Calculated properties

r²SCAN run on Mo in Im-3m, #229, Ta_Mo-H_i pair, 108-site supercell, pair separation 3.62 Å, 1 common host neighbor, H coordinated by 4 Mo (remark: not checked against measurements) finished: pair binding energy (positive when binding is favorable) = 0.020 eV
PBEsol on rescaled r²SCAN geometries run on Ru in P6_3/mmc, #194, Ti_Ru-O_i pair, 96-site supercell, pair separation 3.13 Å, 2 common host neighbors, O coordinated by 4 Ru (remark: not checked against measurements; may not be converged with the k-mesh) finished: pair binding energy (positive when binding is favorable) = 0.044 eV
r²SCAN run on Cu in Fm-3m, #225, W–W solute pair (both atoms on Cu lattice sites), 108 atoms in the defect-free supercell (remark: this method missed its lab check on indium's pairs in Cu and Ag; the interaction reaches far, so further shells and periodic images may matter) finished: binding energy Eb in the most energetically favorable arrangement identified (positive values indicate attraction) = 1.054 eV